Calculated properties

* rhombohedral CrF₃ (R3̄c): r2SCAN+U weak ferromagnetic magnetization μ_0M 60.9 mT
* rhombohedral MnHfO₃ (R3c): r2SCAN+U weak ferromagnetic magnetization μ_0M 2.8 mT
* orthorhombic MnSbO(BO₃) (Pnma): r2SCAN+U weak ferromagnetic magnetization μ_0M 2.0 mT